First-principles data

With GGA-PBEsol, we obtain for LiNO3 (R-3c, #167) a unit cell dimension a of 4.688 Å, a lattice constant c of 14.89 Å, a mass density of 2.423 g/cm^3, a mean nearest-neighbour distance of 1.435 Å, a minimum first-shell distance around N of 1.260 Å and a maximum distance from N to its first-shell neighbors of 1.260 Å. Experimentally, it has a = 4.692, c = 15.206 Å (calcite type (NaNO3 structure), hexagonal cell, 293 K) and a density of 2.38 g/cm³ (hexagonal).
With HSE, we obtain for L12 CoPt$_{3}$ a theoretical VBM–CBM gap of 0.00 eV.
With r²SCAN+SOC, we obtain for Sr2CoPt3Si4 (P-4m2) a magnetic moment of 0.11 μB/atom.
Calculations on PtNi$_{6}$Ge (P$\bar{6}$m2, no. 187) (spin-restricted) with LDA (VWN) yield an electronic density of states near the Fermi level (within about 0.2 eV) of 1.800 states/eV per atom.
With GGA-PBEsol, we obtain for LaCr2Si2 (I4/mmm) a unit cell dimension a of 4.015 Å, a lattice constant c of 10.68 Å, a mass density of 5.767 g/cm^3, a mean nearest-neighbour distance of 2.576 Å, a minimum first-shell distance around La of 3.115 Å and a maximum distance from La to its first-shell neighbors of 3.341 Å.
Calculations on GeBiTe$_{3}$ (R$\bar{3}$, no. 148) with HSE06+D3 yield a theoretical minimum direct band gap of 0.922 eV.
With r²SCAN+D3(BJ), we obtain for CdHgS$_{2}$ (P4/mmm, no. 123) an electronic density of states near the Fermi level (within about 0.2 eV) of 0.223 states/eV per atom and a mean carrier speed at the Fermi energy of 4.587 10⁵ m/s.
With SevenNet-0 (machine-learned potential), we obtain for HfZr$_{3}$Sn$_{2}$As$_{2}$ (P3m1, no. 156) a G$_{H}$ of 29.74 GPa, a polycrystalline Young's modulus (Hill) of 81.42 GPa, an elastic stiffness coefficient c$_{11}$ of 121.6 GPa, an elastic stiffness coefficient c$_{12}$ of 83.24 GPa, an elastic stiffness coefficient c$_{13}$ of 96.09 GPa and an elastic stiffness coefficient c$_{33}$ of 153.7 GPa.